Computed values

When InNiSbZn (112̄0) in P3m1 (4.2 Å thick film) is calculated with PET-OMat-S (machine-learned potential), the surface energy is 0.7 J/m².
When NNbTa (112̄0) in P3m1 (6.2 Å thick film) is calculated with MACE-MPA-0 (machine-learned potential), the surface energy is 2.3 J/m².
When the (001) surface of RhSi in P21/c (7.7 Å film) is calculated with RPBE (remark: doubtful: it includes the strain energy of another functional's geometry), the surface energy is 1.3 J/m².
We ran SevenNet-0 (machine-learned potential) on AgBa₂Sb (110) in Fm3̄m (11.6 Å thick film) and found that its surface energy is 0.3 J/m².
When PbSSnTe (112̄0) in R3m (6.6 Å thick film) is calculated with PET-OMat-S (machine-learned potential), the surface energy is 0.4 J/m².
When CoGeRuSi (110) in P4mm (4.4 Å thick film) is calculated with DFT (PBEsol), the surface energy is 1.5 J/m².
We ran DFT (PBEsol) on RuTe₂ (001) in Pa3̄ (9.6 Å thick film) and found that its surface energy is 1.1 J/m².
When rock-salt MgS (001) (10.4 Å thick film) is calculated with DFT (PBE) (remark: doubtful: it includes the strain energy of another functional's geometry), the surface energy is 0.4 J/m².
When O₄TiZr (100) in C2/m (15.2 Å thick film) is calculated with PBE+U (remark: doubtful: it includes the strain energy of another functional's geometry), the surface energy is 1.1 J/m².
When the (010) surface of TiVCo2Si2 in P21/m (5.5 Å film) is calculated with WC (remark: doubtful: it includes the strain energy of another functional's geometry), the surface energy is 3.1 J/m².
We ran MACE-MPA-0+D3(BJ) (machine-learned potential) on wurtzite CdTe (101̄0) in P6₃mc (12.1 Å thick film) and found that its surface energy is 0.3 J/m².
When ζ-Fe2N-type CW₂ (010) (12.1 Å thick film) is calculated with PET-OMAD-S (machine-learned potential), the surface energy is 3.4 J/m².
We ran DFT (PBE) on Se₄TeZn₅ (100) in I4̄m2 (8.3 Å thick film) and found that its surface energy is 0.3 J/m².
We ran DFT (PBE) on the (10-10) surface of AuCdSn2 in P-3m1 (15.6 Å film) (remark: doubtful: it includes the strain energy of another functional's geometry) and found that its surface energy is 0.5 J/m².
When InN₂Y (110) in P4/mmm (7.1 Å thick film) is calculated with PET-OMAD-S (machine-learned potential), the surface energy is 1.0 J/m².
We ran optB86b-vdW on the (10-10) surface of ZrN in P63/mmc (5.5 Å film) (remark: doubtful: it includes the strain energy of another functional's geometry) and found that its surface energy is 2.4 J/m².
When AuGeY (112̄0) in P6₃mc (4.5 Å thick film) is calculated with DFT (r2SCAN) (remark: doubtful: it includes the strain energy of another functional's geometry), the surface energy is 1.3 J/m².
When inverse Heusler CoMn₂Si (110) (4.0 Å thick film) is calculated with DFT (PBE), the surface energy is 2.3 J/m².
We ran DFT (r2SCAN) on Pb₃Sn (0001) in P6₃/mmc (14.1 Å thick film) (remark: doubtful: it includes the strain energy of another functional's geometry) and found that its surface energy is 0.4 J/m².
When Mo₅Nb (010) in Cmmm (8.9 Å thick film) is calculated with DFT (PBE) (remark: doubtful: it includes the strain energy of another functional's geometry), the surface energy is 2.7 J/m².
When Sb₂Sn₂Ti₃ (001) in C2/m (10.7 Å thick film) is calculated with PET-OMat-S (machine-learned potential), the surface energy is 0.5 J/m².
We ran DFT-LDA on MoSi₈W₃ (010) in Cmmm (7.9 Å thick film) (remark: doubtful: it includes the strain energy of another functional's geometry) and found that its surface energy is 2.7 J/m².
When the (110) surface of TaVC2 in P4/mmm (8.6 Å film) is calculated with DFT (r2SCAN) (remark: doubtful: it includes the strain energy of another functional's geometry), the surface energy is 1.4 J/m².
When AsCdGeP (112̄0) in R3m (6.1 Å thick film) is calculated with DFT (r2SCAN), the surface energy is 0.4 J/m².
When the (001) surface of aurostibite (AuSb₂) (6.7 Å thick film) is calculated with DFT (PBE) (remark: doubtful: it includes the strain energy of another functional's geometry), the surface energy is 0.5 J/m².
When the (110) surface of Fe2PtNi in Pmmm (8.5 Å film) is calculated with EAM (force field), the surface energy is 2.1 J/m².
We ran SevenNet-0 (machine-learned potential) on the (11-20) surface of GaAlSb2 in R3m (8.7 Å film) and found that its surface energy is 0.4 J/m².
We ran DFT (PBE) on NiPdSi₂ (010) in P2₁/m (6.8 Å thick film) and found that its surface energy is 1.5 J/m².
We ran MACE-MPA-0 (machine-learned potential) on the (001) surface of NiNbO4 in P2/c (9.9 Å film) and found that its surface energy is 1.0 J/m².
When BeCd₂Mg₂Te₅ (112̄0) in R3m (6.8 Å thick film) is calculated with DFT (PBE), the surface energy is 0.2 J/m².
When the (110) surface of Fe in Fm-3m (3.6 Å film) is calculated with DFT (PBEsol) (remark: doubtful), the surface energy is 3.6 J/m². As measured, Fe (phase not stated) has a mean surface energy of 2.1 J/m² (generally measured just below melting point).
When monoclinic BLaO₃ (010) (7.7 Å thick film) is calculated with CHGNet 0.3.0 (machine-learned potential), the surface energy is 0.8 J/m².